DFT (PBEsol) gives La3PtTe2 (space group I4/mmm, no. 139) a density of states within about 0.2 eV of the Fermi level of 1.004 states/eV per atom, a shear modulus (Hill average) of 26.67 GPa, a Young's modulus (Hill average) of 70.05 GPa, an elastic constant C11 of 84.20 GPa, an elastic constant C12 of 61.97 GPa and an elastic constant C13 of 33.45 GPa.
TM gives LaY4Se5(11-20) surface (space group R-3m, no. 166) (8.1-Å-thick slab) a density of states within about 0.2 eV of the Fermi level of 0.659 states/eV per atom.
DFT (r2SCAN) predicts that Ti5Pd3 (space group P4/mmm, no. 123) has a density of states within about 0.2 eV of the Fermi level of 0.765 states/eV per atom.
r2SCAN+D3(BJ)-ATM predicts that a sheet of WMo2ReSe8 (space group Pm) (3 layers) has a density of states within about 0.2 eV of the Fermi level of 0.422 states/eV per atom.
optB88-vdW predicts that ordered Hf0.5Ti0.5N(11-20) surface (space group R-3m, no. 166) (6.2-Å-thick slab) has a density of states within about 0.2 eV of the Fermi level of 0.576 states/eV per atom.
DFT (PBEsol) predicts that AuZn5(10-10) surface (space group P-62m, no. 189) (4.1-Å-thick slab) has a density of states within about 0.2 eV of the Fermi level of 0.389 states/eV per atom.
r2SCAN+SOC predicts that the (110) surface of YbPb (space group P4/mmm) (7.5 Å film) (remark: doubtful) has a density of states within about 0.2 eV of the Fermi level of 5.232 states/eV per atom.
DFT (PBEsol) gives Sc5GeTe4 (space group I4/m, no. 87) a density of states within about 0.2 eV of the Fermi level of 0.617 states/eV per atom, a shear modulus (Hill average) of 37.51 GPa, a Young's modulus (Hill average) of 95.47 GPa, an elastic constant C11 of 138.2 GPa, an elastic constant C12 of 41.36 GPa and an elastic constant C13 of 23.22 GPa.